Calculated properties

Crystal	Space group	Case	Theory	Remark	Result	observed
α-B	R-3m	-	optB86b-vdW	-	harmonic average of the effective mass of holes over crystal directions 0.290 m_0	B (β-rhombohedral, R-3m): hole mass 1.8 m_e
CaWO4	I4_1/amd	-	DFT-r2SCAN	doubtful	harmonic average of the effective mass of holes over crystal directions 6.353 m_0	-
SiC	P3m1	-	GFN1-xTB (tight binding)	-	harmonic average of the effective mass of holes over crystal directions 0.922 m_0	SiC (phase not stated): hole mass 1 m_e
TiSi2C3	P3m1	-	DFT (LDA)	-	harmonic average of the effective mass of holes over crystal directions 0.689 m_0	-
Ruddlesden-Popper Ba2SnO4	-	at 3 GPa	DFT-PBEsol	-	harmonic average of the effective mass of holes over crystal directions 1.560 m_0	-
zinc-blende SiGe	F-43m	-1% biaxial strain in the (001) plane	DFT-PBEsol	-	harmonic average of the effective mass of holes over crystal directions 0.149 m_0; Voigt–Reuss–Hill shear modulus 57.91 GPa; aggregate Young's modulus Y (VRH) 141.8 GPa; strain-induced change in total energy 2.072 meV per atom; mean in-plane normal stress in the tension-positive convention -1.534 GPa	-
InAl2P2As	I-4m2	-	revPBE	-	harmonic average of the effective mass of holes over crystal directions 0.259 m_0	-
In2AlN3	P-3m1	uniaxial strain ε = +1.2% along [0001]	DFT-PBEsol	-	harmonic average of the effective mass of holes over crystal directions 0.655 m_0; Voigt–Reuss–Hill shear modulus 114.9 GPa; aggregate Young's modulus Y (VRH) 287.9 GPa; elastic stiffness c11 362.5 GPa; elastic stiffness c12 131.3 GPa	-
carobbiite (KF)	-	-	rSCAN	doubtful	harmonic average of the effective mass of holes over crystal directions 2.833 m_0	-
NaCl-type SrTe	-	at 1 GPa	MS2	-	harmonic average of the effective mass of holes over crystal directions 0.381 m_0	-
AlB2N2P	I-4m2	-	rSCAN	-	harmonic average of the effective mass of holes over crystal directions 0.392 m_0	-
KMgAs	P4/nmm	-	DFT (LDA)	-	harmonic average of the effective mass of holes over crystal directions 0.592 m_0	-